amorphous InGaZnO4 quenched at 3 K/ps, O atom (bonded to 1 In and 2 Ga; 2.87 Å from the defect) at an O vacancy holding one H (charge +1; as H on metal; the missing O was bonded to 1 In, 1 Ga and 1 Zn; nearest metals In at 1.7 Å, Ga at 2.1 Å, Zn at 2.2 Å, Zn at 2.8 Å and Ga at 3.0 Å) by HSE06 on r²SCAN geometries (remark: such values missed their lab check; a learned potential made the glass) -> electric quadrupole coupling constant C_Q of the O-17 nucleus 3.83 MHz